{"formula": "Ga₃NiRh₂(101) surface", "sg": "P4/mmm", "case": "11.3 Å film", "xc": "r2SCAN", "DOS near EF (about ±0.2 eV) [states/eV per atom]": 0.582}
{"formula": "Al₃NiRu₂", "sg": "P4/mmm", "xc": "MGGAC", "DOS near EF (about ±0.2 eV) [states/eV per atom]": 0.470}
{"formula": "Sc₄La₂Ge₃O₂(101) surface", "sg": "I4/mmm", "case": "8.4 Å film", "xc": "HSE06", "DOS near EF (about ±0.2 eV) [states/eV per atom]": 0.363}
{"formula": "YScPt2", "sg": "Fm-3m", "case": "(110) surface, 4.8 Å film", "xc": "r2SCAN", "remark": "doubtful", "DOS near EF (about ±0.2 eV) [states/eV per atom]": 0.750}
{"formula": "SnIn₄Te₅(110) surface", "sg": "I4/mmm", "case": "12.4 Å film", "xc": "HSE12s", "DOS near EF (about ±0.2 eV) [states/eV per atom]": 0.394}
{"formula": "Pd₂Ti₃(101) surface", "sg": "P4/mmm", "case": "11.2 Å film", "xc": "PBEsol", "DOS near EF (about ±0.2 eV) [states/eV per atom]": 1.254, "DOS spin polarization near EF [%]": 8.16, "maximum site-projected spin moment [μ_B]": 0.874}
{"formula": "AgDySi", "sg": "P-62m", "xc": "v2-sregTM", "DOS near EF (about ±0.2 eV) [states/eV per atom]": 1.766, "DOS spin polarization near EF [%]": -81.22, "maximum site-projected spin moment [μ_B]": 4.629}
{"formula": "Nb₇Ti(100) surface", "sg": "I4/mmm", "case": "11.5 Å film", "xc": "AM05", "DOS near EF (about ±0.2 eV) [states/eV per atom]": 1.533}
{"formula": "TiTa₂HfSe₈", "sg": "Cm", "case": "two-dimensional (2D) nanosheet, 1 layer", "xc": "HSE06+D3(BJ)", "DOS near EF (about ±0.2 eV) [states/eV per atom]": 0.340}
{"formula": "Ta3Nb3Pt2", "sg": "R32", "case": "(10-10) surface, 8.4 Å film", "xc": "PBEsol", "DOS near EF (about ±0.2 eV) [states/eV per atom]": 1.099}
{"formula": "Ni₃Ru₄(100) surface", "sg": "C2/m", "case": "8.5 Å film", "xc": "LDA", "DOS near EF (about ±0.2 eV) [states/eV per atom]": 1.440}
{"formula": "AlNi₅Se₂", "sg": "I4/mmm", "case": "two-dimensional (2D) nanosheet, 3 layers", "xc": "r²SCAN+rVV10", "DOS near EF (about ±0.2 eV) [states/eV per atom]": 0.457}
{"formula": "LuNiAl2", "sg": "Cmcm", "xc": "vdW-DF-cx", "DOS near EF (about ±0.2 eV) [states/eV per atom]": 0.417}
{"formula": "NbNiSn", "sg": "F-43m", "case": "(110) surface, 6.3 Å film", "xc": "r²SCAN+rVV10", "DOS near EF (about ±0.2 eV) [states/eV per atom]": 0.553}
{"formula": "Cu₃Ir", "sg": "R-3m", "xc": "PBEsol", "DOS near EF (about ±0.2 eV) [states/eV per atom]": 0.567, "GH [GPa]": 87.67, "Hill Young's modulus EH [GPa]": 231.5, "elastic stiffness coefficient c11 [GPa]": 383.8, "elastic stiffness coefficient c12 [GPa]": 161.7, "elastic stiffness coefficient c13 [GPa]": 129.2}
{"formula": "Ti4W", "sg": "P21/m", "case": "(001) surface, 20.7 Å film", "xc": "PBEsol", "DOS near EF (about ±0.2 eV) [states/eV per atom]": 1.597}
{"formula": "Ta₂C(11-20) surface", "sg": "P-31m", "case": "10.7 Å film", "xc": "PBEsol", "DOS near EF (about ±0.2 eV) [states/eV per atom]": 0.727}
{"formula": "Zr₆CO₂", "sg": "P-31m", "xc": "OFR2", "DOS near EF (about ±0.2 eV) [states/eV per atom]": 0.862}
{"formula": "Ni₂LaMgAs₂", "sg": "P-3m1", "xc": "LDA", "DOS near EF (about ±0.2 eV) [states/eV per atom]": 0.513}
{"formula": "PdTa₅(110) surface", "sg": "P4/mmm", "case": "4.6 Å film", "xc": "r²SCAN+SOC", "DOS near EF (about ±0.2 eV) [states/eV per atom]": 1.205}
{"formula": "MgHfZrPd", "sg": "P4mm", "xc": "HSE06", "DOS near EF (about ±0.2 eV) [states/eV per atom]": 0.441, "mean magnitude of the group velocity on the Fermi surface [10⁵ m/s]": 5.838}
{"formula": "CaMg2Cu2", "sg": "Cmc21", "case": "(110) surface, 8.1 Å film", "xc": "HLE17", "DOS near EF (about ±0.2 eV) [states/eV per atom]": 0.538}
{"formula": "Ba5Sr4", "sg": "I4/mmm", "xc": "r2SCAN", "DOS near EF (about ±0.2 eV) [states/eV per atom]": 1.295}
{"formula": "CoSe₂(100) surface", "sg": "C2/m", "case": "8.8 Å film", "xc": "HSE03", "DOS near EF (about ±0.2 eV) [states/eV per atom]": 0.499}
{"formula": "CuIr₂Nb(100) surface", "sg": "I4/mmm", "case": "3.9 Å film", "xc": "r2SCAN", "DOS near EF (about ±0.2 eV) [states/eV per atom]": 0.929}
{"formula": "PdAuCuSn2", "sg": "P3m1", "xc": "r2SCAN", "DOS near EF (about ±0.2 eV) [states/eV per atom]": 0.305}
{"formula": "Ni₂RuY₃(101) surface", "sg": "P4/mmm", "case": "12.7 Å film", "xc": "SOGGA", "DOS near EF (about ±0.2 eV) [states/eV per atom]": 0.720}
{"formula": "GaPd₂LaGe(100) surface", "sg": "P4/nmm", "case": "4.3 Å film", "xc": "HSE06", "DOS near EF (about ±0.2 eV) [states/eV per atom]": 0.506}
{"formula": "TiHfN", "sg": "P3m1", "xc": "HSEsol", "DOS near EF (about ±0.2 eV) [states/eV per atom]": 0.595, "mean magnitude of the group velocity on the Fermi surface [10⁵ m/s]": 3.572}
{"formula": "Ta2Al", "sg": "I4/mcm", "case": "(101) surface, 13.9 Å film", "xc": "HSE06", "DOS near EF (about ±0.2 eV) [states/eV per atom]": 0.560}
{"formula": "Al₄Ni₂CoIr", "sg": "I4mm", "xc": "r2SCAN", "DOS near EF (about ±0.2 eV) [states/eV per atom]": 0.530}
{"formula": "Sc₂MgB₆", "sg": "P6/mmm", "xc": "WC", "DOS near EF (about ±0.2 eV) [states/eV per atom]": 0.241}